When C$_{14}$H$_{12}$Cl$_{6}$Si$_{2}$ in P$\bar{1}$ is calculated with HSE06+D3, the longest H–neighbour distance in the first coordination sphere is 1.096 Å.
When C16H6Cl2N4 in P21/c (at 2 GPa) is calculated with r2SCAN+D3(BJ), the longest H–neighbour distance in the first coordination sphere is 1.082 Å and the dilatation ΔV/V is -10.34 %.
We ran DFT-r2SCAN on C4H10Cl2N6O4Zn in P21/c (at 4 GPa) and found that its longest H–neighbour distance in the first coordination sphere is 1.023 Å.
When C16H11N3 in P-1 (at 3 GPa) is calculated with HSE06+D3, the longest H–neighbour distance in the first coordination sphere is 1.082 Å and the dilatation ΔV/V is -14.73 %.
When C$_{7}$H$_{7}$ClO$_{4}$ in P$\bar{1}$ (at 0.5 GPa) is calculated with r2SCAN+D3(BJ), the longest H–neighbour distance in the first coordination sphere is 1.082 Å and the dilatation ΔV/V is -3.481 %.
When C$_{3}$H$_{3}$IN$_{2}$O$_{3}$ in P2$_{1}$/m (at 1.5 GPa) is calculated with r2SCAN+D3(BJ), the longest H–neighbour distance in the first coordination sphere is 1.089 Å and the dilatation ΔV/V is -10.32 %.
We ran r2SCAN+D3(BJ) on C$_{12}$H$_{6}$N$_{2}$O$_{2}$S$_{2}$ in P2$_{1}$/c (at 4 GPa) and found that its longest H–neighbour distance in the first coordination sphere is 1.078 Å and its dilatation ΔV/V is -14.65 %.
When C10H22 in P-1 (at 0.5 GPa) is calculated with HSE06+D3, the longest H–neighbour distance in the first coordination sphere is 1.096 Å and the dilatation ΔV/V is -4.111 %.
We ran r2SCAN+D3(BJ) on C12H10CuN12 in P-1 (-0.75% biaxial strain in the (001) plane) and found that its longest H–neighbour distance in the first coordination sphere is 1.083 Å and its out-of-plane strain normal to (001) is 0.364 %.
We ran DFT-r2SCAN on H$_{4}$MnO$_{2}$Cl$_{2}$ in C2/m (+3% uniaxial strain along [001]) (remark: not the ground state) and found that its longest H–neighbour distance in the first coordination sphere is 0.977 Å and its average transverse strain is -0.768 %.
We ran DFT-HSE06 on SnSr$_{2}$H$_{8}$ in C2/m (-1% biaxial strain in the (001) plane) and found that its longest H–neighbour distance in the first coordination sphere is 2.423 Å and its out-of-plane strain normal to (001) is 0.510 %.
We ran HSE06+D3 on C7H5NO5 in P-1 (-0.75% biaxial strain in the (001) plane) and found that its longest H–neighbour distance in the first coordination sphere is 1.082 Å.
When C$_{9}$H$_{7}$N$_{5}$ in P$\bar{1}$ is calculated with HSE06+D3, the longest H–neighbour distance in the first coordination sphere is 1.088 Å.
We ran HSE06+D3 on GeH3Cl in Cmc21 and found that its longest H–neighbour distance in the first coordination sphere is 1.515 Å.
We ran r2SCAN+D3(BJ) on C4H5BrN2O in P-1 (at 3 GPa) and found that its longest H–neighbour distance in the first coordination sphere is 1.091 Å and its dilatation ΔV/V is -14.57 %.
When C$_{2}$H$_{4}$N$_{2}$Se$_{2}$ in P2$_{1}$/c (at 1 GPa) is calculated with HSE06+D3, the longest H–neighbour distance in the first coordination sphere is 1.086 Å and the dilatation ΔV/V is -8.518 %.
When C$_{20}$H$_{16}$Br$_{4}$FeS$_{8}$Se$_{8}$ in P$\bar{1}$ is calculated with rVV10, the longest H–neighbour distance in the first coordination sphere is 1.100 Å.
We ran HSE06+D3 on C$_{22}$H$_{18}$B$_{2}$ in P2$_{1}$/c (at 8 GPa) and found that its longest H–neighbour distance in the first coordination sphere is 1.091 Å and its dilatation ΔV/V is -24.12 %.
We ran HSE06+D3 on C$_{8}$H$_{8}$ClNO$_{6}$ in P$\bar{1}$ (at 2 GPa) and found that its longest H–neighbour distance in the first coordination sphere is 1.084 Å and its dilatation ΔV/V is -9.729 %.
We ran HSE06+D3 on C$_{14}$H$_{6}$Mn$_{2}$O$_{6}$ in P$\bar{1}$ (at 1.5 GPa) and found that its longest H–neighbour distance in the first coordination sphere is 1.077 Å and its dilatation ΔV/V is -9.751 %.
When C$_{30}$H$_{18}$ in C2/c (at 8 GPa) is calculated with HSE06+D3, the longest H–neighbour distance in the first coordination sphere is 1.079 Å and the dilatation ΔV/V is -23.85 %.
When C$_{34}$H$_{26}$ in P$\bar{1}$ (at 1 GPa) is calculated with rVV10, the longest H–neighbour distance in the first coordination sphere is 1.093 Å and the dilatation ΔV/V is -6.345 %.
When C20H10N4S2 in P-1 is calculated with r2SCAN+D3(BJ), the longest H–neighbour distance in the first coordination sphere is 1.082 Å.
We ran HSE06+D3 on C$_{8}$H$_{8}$N$_{4}$O$_{2}$ in P2$_{1}$/c (at 0.5 GPa) and found that its longest H–neighbour distance in the first coordination sphere is 1.093 Å and its dilatation ΔV/V is -2.976 %.